half-Heusler AlLiSi by B3LYP => calculated minimum direct band gap 2.839 eV